DFT results

| compound | space group | method | net moment [μB/atom] |
|---|---|---|---|
| rhombohedral CrGeS₃ | R-3 | r2SCAN+rVV10 | 0.00 |
| rhombohedral SnIn₃Cu₃Ni₄Zr₄ | R3m | hybrid DFT (HSE06) | 0.00 |
| hexagonal Ni₅O₈ | P6₃mc | r2SCAN+U | 0.00 |
| rhombohedral CuSbTe₂ | R-3m | DFT (r2SCAN) | 0.00 |
| famatinite-type AlGa₃As₄ | - | HSEsol | 0.00 |
| tetragonal Nb₂Zr₂CN₃ | P4mm | DFT (r2SCAN) | 0.00 |
| orthorhombic Ti₃Ca₂O₈ | Cmmm | r2SCAN+rVV10 | 0.00 |
| UNpTi | P-6m2 | DFT (r2SCAN) | 0.00 |
| triclinic In₂HgO₂IBr₂ | P-1 | r2SCAN+rVV10 | 0.00 |
| orthorhombic TaTiO₄ | Cmmm | DFT (r2SCAN) | 0.15 |
| monoclinic SnCaLi₂GeTe₄ | Cm | HSEsol | 0.00 |
| LiCuSi | Pnma | DFT (r2SCAN) | 0.00 |
| orthorhombic HgCu₂SiTe₄ | Pmn2₁ | DFT (r2SCAN) | 0.00 |
| rhombohedral RhAgS₂ | R-3m | hybrid DFT (HSE06) | 0.00 |
| trigonal ZrLu₂N₃ | P-3m1 | DFT (r2SCAN) | 0.00 |
| cubic GaIn₂NaF₆ | Fm-3m | DFT (r2SCAN) | 0.00 |
| SrMgPF | P4/nmm | hybrid DFT (HSE06) | 0.00 |
| tetragonal BiMn₂Te | I4/mmm | DFT (r2SCAN) | 0.00 |
| tetragonal W₂Sr₃O₇ | I4/mmm | DFT (r2SCAN) | 0.00 |
| rhombohedral MoW₃Cd₄K₄Te₈Cl₁₂ | R3 | r2SCAN+rVV10 | 0.00 |
| tetragonal MnYTe₄ | P4/nmm | r2SCAN+rVV10 | 0.00 |
| rhombohedral PtRh | R-3m | DFT (r2SCAN) | 0.00 |
| tetragonal AlTcGe | I4mm | DFT (r2SCAN) | 0.00 |
| rhombohedral Be₆Ni | R-3 | DFT (r2SCAN) | 0.00 |